Computed values

formula; space group; method; remark; result; measured
monoclinic NbFe6Ga3Al2; P2/m; r²SCAN; -; computed band gap 0.00 eV; -
tetragonal MgNi2Pd5; P4/mmm; r²SCAN; -; total magnetic moment per atom 0.37 μB/atom; -
monoclinic AlSi3N5; P21/c; r²SCAN; -; total magnetic moment per atom 0.00 μB/atom; -
rhombohedral Be3N2; R-3m; r²SCAN; -; total magnetic moment per atom 0.00 μB/atom; -
hexagonal CaPtH6; P63mc; r²SCAN; -; V/N 11.3 Å3/atom; -
Si2B11P; Cm; the RPA on formation and cohesion (on r²SCAN's orbitals); -; "E_f (RPA) -0.18 eV atom⁻¹; atomisation energy per atom within the random phase approximation (RPA) 5.45 eV atom⁻¹"; -
monoclinic NbSe3; P21/m; PBEsol+DMFT at 600 K with a fixed double counting, paramagnetic; -; "DMFT spectral gap in the paramagnetic state 0.0 eV; DMFT mass renormalization 1.10; γ per formula unit (DMFT) 1.6 mJ/(mol K²); largest DMFT instantaneous on-site magnetic moment (z component) 1.68 μ_B; largest screened local moment along one axis from paramagnetic DMFT 0.10 μ_B"; band gap 0 eV (a metal, no gap)
lammerite (Cu3(AsO4)2); P21/c; r²SCAN+U; the magnetic order is undecided; total magnetic moment per atom 0.08 μB/atom; -
tetragonal CoPdGe; P4/nmm; r²SCAN; -; "volumetric mass density 9.65 g/cm3; energy above the lowest-energy combination of other phases 73 meV/atom; atomization energy per atom 4.46 eV atom⁻¹; N(EF) 0.40 per eV per atom"; -
orthorhombic CuNbCO5; Pbca; r²SCAN+rVV10; -; "highest magnetic moment on any atom 0.66 μ_B; magnetic polarization J 0.00 T; energetic preference for ferromagnetism over the lowest-lying alternative ordering -41 meV per magnetic atom"; -
hexagonal AuIn2GaO5; P63/mmc; r²SCAN; -; computed min. direct gap 1.39 eV; -
monoclinic NiCoSnO5; Cc; r²SCAN+U+rVV10; -; "volumetric mass density 6.63 g/cm3; energy above the lowest-energy combination of other phases 91 meV/atom"; -
rhombohedral Cu3MgGeTc3O12; R3; r²SCAN+U; -; "highest magnetic moment on any atom 1.50 μ_B; magnetic polarization J 0.00 T; energetic preference for ferromagnetism over the lowest-lying alternative ordering -153 meV per magnetic atom"; -
triclinic Cu3VO6; P-1; r²SCAN; -; "highest magnetic moment on any atom 0.64 μ_B; energetic preference for ferromagnetism over the lowest-lying alternative ordering -34 meV per magnetic atom"; -
trigonal Ca2SnI3; P-3m1; r²SCAN+rVV10; -; "energy required to liberate iodine as a solid 2.05 eV per I atom; weight loss as iodine in the first decomposition step 21.9 %"; -
orthorhombic SiB2O5; Cmc21; HSE; -; computed band gap 8.43 eV; -
monoclinic Bi2ZnFeTe5; P2/c; r²SCAN+rVV10; -; ΔEf -0.24 eV atom⁻¹; -
triclinic Ga3VO6; P-1; r²SCAN+U; -; "volumetric mass density 5.53 g/cm3; energy above the lowest-energy combination of other phases 3 meV/atom"; -
epsilon-FeO(OH); Pmn21; r²SCAN+U+rVV10; -; ΔEf -1.49 eV atom⁻¹; FeO(OH) (goethite, Pnma): formation enthalpy -561.9 kJ/mol
trigonal YGa3N4; P3m1; r²SCAN; -; "volumetric mass density 5.92 g/cm3; energy above the lowest-energy combination of other phases 139 meV/atom; atomization energy per atom 4.81 eV atom⁻¹"; -
triclinic RuSi3; P-1; r²SCAN; -; ΔEf -0.31 eV atom⁻¹; -
Bi2Fe2O5; P-3; r²SCAN+U+rVV10; -; "highest magnetic moment on any atom 4.00 μ_B; magnetic polarization J 0.00 T; magnitude of the spin polarization at the Fermi level 1 %; energetic preference for ferromagnetism over the lowest-lying alternative ordering -178 meV per magnetic atom"; -
orthorhombic MgIn2Ga; Amm2; r²SCAN; -; V/N 23.8 Å3/atom; -
orthorhombic Ti3Mn2CuO; Imm2; r²SCAN; -; ΔEf -0.92 eV atom⁻¹; -